{"compound": "Mo", "space_group": "Im-3m", "system": "pair of substitutional ruthenium (replacing molybdenum) and interstitial nitrogen atoms, supercell of 108 sites, pair distance 3.55 Å, 2 shared host neighbours, N with 6 neighbouring Mo", "method": "r²SCAN", "remark": "not checked against measurements; the interaction reaches far, so further shells and periodic images may matter", "binding energy (positive for attraction) [eV]": 0.086}
{"compound": "Ru", "space_group": "P6_3/mmc", "system": "pair of substitutional Cu and S atoms on the Ru sublattice, supercell size: 96 sites", "method": "r²SCAN", "remark": "this method missed its lab check on indium's pairs in Cu and Ag", "binding energy E_b in the most energetically favorable arrangement identified (positive values indicate attraction) [eV]": 0.393}
{"compound": "Cu", "space_group": "Fm-3m", "system": "pair of substitutional Ag and P atoms on the Cu sublattice, separated by 2.68 Å, their lattice sites by 2.53 Å, 4 host atoms adjacent to both, 108-site supercell", "method": "PBEsol on rescaled r2SCAN geometries", "remark": "the same calculation in r2SCAN missed its lab check on indium's pairs in Cu and Ag", "binding energy (positive for attraction) [eV]": -0.077}